ordered ScTeI$_{0.5}$Cl$_{0.5}$ in #11; r²SCAN+D4; calculated bandgap: 1.1 eV
Re$_4$Tc in #166; r2SCAN meta-GGA; atomic volume: 15 A^3/atom
CuInSi2As4 in I-4; HSE06 hybrid DFT; calculated bandgap: 1.3 eV
demicheleite-(Br) (BiSBr) in Pnma; r²SCAN, of the electrons alone, at long wavelengths; n$_{max}$ − n$_{min}$: 0.476; refr. index: 2.741
Th$_3$Pd$_4$ in #148; r²SCAN+rVV10; crystallographic density D$_x$: 11.87 g/cm3; formation energy ΔE$_{cp}$ relative to the most competing phases: 9 meV per atom; E$_{coh}$: 6.07 eV atom⁻¹; Fermi-level density of states: 0.69 per eV per atom
HgGeTeO$_6$ in #149, temperature: 300; r2SCAN meta-GGA; r2SCAN Boltzmann-transport lattice thermal conductivity κ$_l$ along the best-conducting direction at room temperature: 7.71 W/(m·K); r2SCAN phonon thermal conductivity κ$_{ph}$ in the direction of poorest heat conduction at room temperature: 3.39 W/(m·K); r2SCAN anisotropy ratio (max/min) of the lattice thermal conductivity κ$_L$ at room temperature: 2.3; κ$_L$ (avg., isotopically pure, 300 K, r2SCAN-BTE): 6.37 W/(m·K); average phonon broadening relative to mode frequency at room temperature from the BTE with the r2SCAN functional: 1.3 %; MFP below which phonons contribute 50% of κ$_{lat}$ at room temperature (r²SCAN, BTE): 13.9 nm
Li2CdSiTe4 in I-4, wavelength: 2090; crystal optics for second-harmonic generation (r²SCAN's bands, shifted to HSE06's gap); birefringence (λ = 2090 nm): 0.092; shortest phase-matched second-harmonic wavelength: 732 nm
ordered WSe$_{1.5}$S$_{0.5}$ in #187; optB86b-vdW; atomic volume: 21 A^3/atom